DFT results

Cleavage along a (100) plane decorated with H interstitials in Ga₂O₃ in C2/m (β-gallia structure, axes ordered b < c < a, monoclinic angle 104°, H coverage 11.29 nm⁻² or 2 per 2D primitive cell, neutral cell, cleavage across a 1.83 Å interplanar gap, both faces O-terminated) was studied in DFT (r2SCAN) (remark: the guests' form in the crystal is probably only metastable; on a k-mesh that may miss the band edges), where its theoretical band gap at a rigid opening of 0.25 Å equals 2.90 eV, its theoretical band gap at a rigid opening of 0.4 Å equals 2.89 eV, its theoretical band gap at a rigid opening of 0.45 Å equals 2.88 eV, its theoretical band gap at a rigid opening of 0.65 Å equals 2.82 eV, its theoretical band gap at a rigid opening of 0.9 Å equals 2.75 eV and its theoretical band gap at a rigid opening of 1.4 Å equals 2.66 eV. Within DFT (r2SCAN), cleavage along the (111) plane of AlP in F-43m (cleaved between atomic layers 2.37 Å apart, one surface Al-terminated and the other P-terminated) (remark: on a k-mesh that may miss the band edges) is found to have a theoretical band gap at a rigid opening of 0.15 Å of 1.88 eV, a theoretical band gap at a rigid opening of 0.3 Å of 1.74 eV, a theoretical band gap at a rigid opening of 0.45 Å of 1.55 eV, a theoretical band gap at a rigid opening of 0.6 Å of 1.34 eV, a theoretical band gap at a rigid opening of 0.64 Å of 1.29 eV and a theoretical band gap at a rigid opening of 0.8 Å of 1.07 eV. LiF in Fm-3m (tensile loading in the [110] direction, uniaxial stress state) was studied in DFT (r2SCAN) (remark: past the first instability in r2SCAN; on a coarse k-mesh that may miss the band edges), where its bandgap at the r2SCAN peak stress equals 8.24 eV. Within DFT (r2SCAN), GaSb in F-43m (relaxed [111] tensile loading at a fixed hydrostatic pressure of 8 GPa, with the pressurized crystal as the stress and strain reference) (remark: on a coarse k-mesh that may miss the band edges) is found to have a bandgap at the r2SCAN peak stress of 0.00 eV.